With PBEsol, we obtain for Ge1 P1 Pd5 (space group P4/mmm, tetragonal) an average volume per atom of 14.6 Å3/atom.

Calculations on Ga4 La5 (space group C2/m, monoclinic) with r2SCAN yield an average volume per atom of 28.6 Å3/atom.

With PBEsol, we obtain for ordered Ta0.5Nb0.5N (space group Cm, monoclinic) (at 3 GPa) an average volume per atom of 12.7 Å3/atom.

Calculations on Br1 Cl2 Cs3 (space group P-6m2, hexagonal) (+1.6% [0001] uniaxial strain) with LDA yield an average volume per atom of 40.1 Å3/atom.